Computed values

Task: estimate the TASK result for a Ge vacancy near the interface of SiO2 on relaxed Si0.25Ge0.75(001) (4.7 Å into the Si0.25Ge0.75 from interface 2, at a site bonded to 3 Ge + 1 Si) (remark: one site in one model; one charge is only metastable; includes a wider rearrangement of the stack; not converged with the cell's size; the same calculation in HSE06 missed its lab check).
Answer: transition level above valence band of Si0.25Ge0.75 (-3/-4) 1.26 eV